When a bromine dopant on an oxygen site in Sn2OF5 [C2/m, monoclinic] (sublattice concentration 1/4) is calculated with optB86b-vdW (remark: doubtful: it includes the strain energy of another functional's geometry), the substitution energy E_sub is 4.0 eV.
We ran SCAN+rVV10 on an indium dopant on a lead site in Pb2AgClBr4 [C2/m, monoclinic] (sublattice concentration 1/6) (remark: doubtful: it includes the strain energy of another functional's geometry) and found that its substitution energy E_sub is 1.0 eV.
When H substituting for O in α-AgGaO2 [R-3m] (1 in 14) is calculated with rSCAN (remark: doubtful: it includes the strain energy of another functional's geometry), the substitution energy E_sub is 4.3 eV.
We ran DFT-PBEsol on a lead dopant on a niobium site in rhombohedral potassium niobate [R3m, rhombohedral] (sublattice concentration 1/7) and found that its substitution energy E_sub is 8.6 eV.